cubic AlTi3C in Pm-3m, no. 221 by GGA-PBEsol → theoretical band gap E_g 0.00 eV
TaCu in P4/mmm by GGA-PBEsol → atomic volume 14.5 Å^3/atom
Ti3Mo5 in C2 by HSEsol → DOS near E_F (about ±0.2 eV) 0.641 states/eV per atom
tetragonal LiNiRhTa in I-4m2, no. 119 by GGA-PBEsol → ΔH_f -0.27 eV atom⁻¹